Simulation summary

Task: estimate the r²SCAN+rVV10 result for the reaction W(CO)6 → W(CO)5* + CO* (dissociative adsorption) on Nb(110) clean surface (1.23 nm² cell) (remark: the saddle covers only a later part of the step; the saddle may be that of another motion).
Answer: transition-state interatomic distance of the W–C bond broken in the reaction 3.35 angstrom and lower-bound estimate of the transition structure's imaginary frequency 204 cm^-1